Simulation summary

compound  case  functional  remark  energy barrier to diffusion E_diff [eV]
single C atom inserted into amorphous TiN  one cell, TS of the lowest-barrier percolation pathway, neighbors N–1.44 Å, Ti–2.00/2.08/2.24/2.26/2.35 Å, ZPE neglected  PBEsol on rescaled r2SCAN geometries  not checked against measurements; a site's energy may be too low, if the glass itself settled; a most stable site has a host atom moved to another place, and a lower one may have been missed; for H in metallic glasses such barriers are mostly above the measured ones; a learned potential made the glass  3.47
an extra S atom in amorphous Ti35Al15N50  in one cell, at the highest saddle of the easiest endless path, with nearby atoms Ti 2.33, Ti 2.41, Ti 2.43, Ti 2.60, N 2.61, N 2.66, Ti 2.96 Å away, without zero-point energy  RPBE on rescaled r2SCAN geometries  not checked against measurements; a site's energy may be too low, if the glass itself settled; the glass itself settled at a saddle, which makes this unsure; a most stable site has a host atom moved to another place, and a lower one may have been missed; for H in metallic glasses such barriers are mostly above the measured ones; a learned potential made the glass  4.40
single N atom inserted into amorphous Ti35Si22N43  one cell, migration-limiting saddle on the easiest endless route, neighbours Si 1.71 Å, Ti 1.92 Å, Ti 2.15 Å, zero-point energy not included  RPBE on rescaled r2SCAN geometries  not checked against measurements; a most stable site has a host atom moved to another place, and a lower one may have been missed; exchange with the host's own atoms wasn't searched, and may be easier; for H in metallic glasses such barriers are mostly above the measured ones; a learned potential made the glass  2.84